Calculations on a C atom (in C3H8N; bonded to 2 H, N and C; one of 2 alike) of reacted Hf(NEtMe)4 (split into C6H16HfN2 (on O and Si) and 2 × C3H8N (on Si)) on dried amorphous SiO2, with strained, exposed Si and 1.4 free OH per nm² (coverage 0.69 per nm²) with r2SCAN+rVV10 (remark: one small patch, and a learned potential made the glass; the surface is metastable, as it has a lower form; other products may be lower) yield a bonded C–H distance of 1.10 Å, a bonded C–N distance of 1.46 Å, a C–C bond length of 1.52 Å and a vertical distance above the highest heavy atom of the adsorbate-free surface of 0.5 Å.